Computed values

With rev-vdW-DF2, we obtain for ilmenite sodium antimonate a calculated band gap of 2.69 eV. When it is measured, the band gap is 3.6 eV (ilmenite).